First-principles data

HSE06 gives an iron substitutional on zinc (FeZn) in ZnO (ground-state configuration in each charge state) (remark: a charge isn't stable at this strain; not checked against measurements) a change in formation energy at a hydrostatic volume change of +1.5% (charge 0) of -18 meV and a change in formation energy at +2% biaxial strain in the (001) plane (charge 0) of -43 meV.
HSE06 predicts that an oxygen substitutional on arsenic (OAs) in AlAs (ground-state configuration in each charge state) (remark: not checked against measurements) has a change in formation energy at a hydrostatic volume change of +1.5% (charge 0) of 153 meV.